Calculated properties

* monoclinic Ti2HfGeO8 [P2/m]: DD-r2SCANH calculated smallest direct gap 3.711 eV
* ScInN2 [Pmn21]: TPSSh calculated energy gap 2.12 eV
* Y2RuNiZn [Imm2]: PBEsol+DMFT calculated energy gap 0.00 eV
* hexagonal Ag3Ru [P-6m2], with the lattice vectors of RuRh3: DFT-HSE06 calculated energy gap 0.00 eV
* hexagonal SnHgSr [P63mc], -1% [0001] uniaxial strain: DFT-HSE06 calculated energy gap 0.00 eV
* Ti2Nb4CN5 [P3m1]: DFT-PBEsol enthalpy of formation -1.21 eV atom⁻¹
* tetragonal AuPtSr2N [P4/mmm]: PET-OMat-S (machine-learned potential) volume per atom 22.8 Å^3/atom
* Cu2SnTe3 [Imm2], at 1.5 GPa: DFT-r2SCAN longest center-to-vertex distance in the Te coordination polyhedron 2.843 Å, volumetric strain -2.712 %
* monoclinic LiNa2N9 [C2/m]: HSE06+BSE lowest direct exciton binding energy 3.437 eV
* tetragonal SnCu2Au2Sb [I4mm], under biaxial strain of -1% in the (001) plane: MACE-MPA-0 (machine-learned potential) softest optical mode frequency at q = 0 (negative if unstable) 35.93 cm^-1
* monoclinic V2Nb2CN3 [Pm]: DFT-PBEsol volume per atom 9.7 Å^3/atom
* tetragonal PVO4 [I41/amd]: rSCAN net magnetic moment μ 0.33 μB/atom